[r2SCAN] ordered In₀.₅Al₀.₅P₀.₂₅As₀.₇₅ (space group No. 115), (110) in-plane biaxial strain of +2% (remark: without LO-TO splitting): maximum zone-center phonon frequency (no LO-TO splitting) = 371 cm⁻¹
[r²SCAN+D3(BJ)] Ag2ZrCl6 (space group R-3), -2% biaxial strain in the (0001) plane: lattice strain perpendicular to the (0001) planes = 2.154 %
[r²SCAN+D3(BJ)-ATM] InLaLi₂O₄ (space group No. 164): formation energy per atom = -2.30 eV/atom
[r2SCAN] MgCd3ZnTe5 (space group R3m): V/N = 33.6 Å³/atom
[HSE06] ordered Hf₀.₅Zr₀.₅Ag (space group No. 99): electronic DOS in a window of about ±0.2 eV centered on the Fermi energy = 0.461 states/eV per atom, Fermi-surface average of vF = 5.124 10⁵ m/s, Voigt–Reuss–Hill shear modulus = 54.03 GPa, aggregate Young's modulus Y (VRH) = 140.2 GPa, C11 = 163.8 GPa, C12 = 91.86 GPa
[r²SCAN+D3(BJ)] ordered ZnTe₀.₅S₀.₅ (space group No. 1): V/N = 24.4 Å³/atom
[RPA@r²SCAN] BaLi₂O₄Zr (space group No. 121): formation energy per atom = -2.86 eV/atom
[SG4] CdCl₃Fr (space group No. 221), sheared by +1.5% between the [110] and [001] axes: calculated minimum direct band gap = 2.121 eV
[r2SCAN] TaPdCu (space group P-6m2): V/N = 14.6 Å³/atom
[r2SCAN] ordered Ba₀.₅Sr₀.₅ZnSi (space group No. 164): formation energy per atom = -0.49 eV/atom
[r²SCAN+rVV10] IrPdSi₂ (space group No. 26): formation energy per atom = -0.66 eV/atom
[PBEsol] ordered KIn₀.₅Ga₀.₅S₂ (space group No. 82): ε(0) = 10.5